Computed values

crystal, symmetry, theory, remark, "energy of mixing ΔE_mix (reference states: MgSe and MgTe, both in space group Fm-3m) [meV/atom]"
ordered MgTe0.25Se0.75, Pm-3m, M06-SX, doubtful: it includes the strain energy of another functional's geometry, 48.46